Simulation summary

| crystal | symmetry | theory | reflectance at a wavelength of 450 nm [%] | reflectance at a wavelength of 550 nm [%] | reflectance at a wavelength of 633 nm [%] | reflectance at a wavelength of 650 nm [%] |
|---|---|---|---|---|---|---|
| TlAg2AsSe4 | I222, no. 23 | r2SCAN+rVV10 | 34 | 33 | 32 | 31 |
| MgPt6Ge (magnesium platinum germanide) | P4/mmm, no. 123 | r²SCAN | 64 | 61 | 61 | 61 |
| Ti3Ru4Ge (titanium ruthenium germanide) | Pmmm, no. 47 | r²SCAN | 59 | 58 | 58 | 58 |
| Y2ScAlN (yttrium scandium aluminum nitride) | P4/mmm, no. 123 | r²SCAN | 52 | 55 | 53 | 51 |
| Sr2Au3GaGe4 (strontium gold gallium germanide) | P-4m2, no. 115 | r²SCAN | 48 | 54 | 52 | 53 |
| intermetallic Y4RhCu2Zn | R-3m, no. 166 | r²SCAN | 38 | 40 | 43 | 45 |
| intermetallic RuAgZn2 | P4/mmm, no. 123 | r²SCAN | 43 | 44 | 52 | 53 |
| intermetallic CoRuAl2 | P4/mmm, no. 123 | r²SCAN | 39 | 46 | 50 | 51 |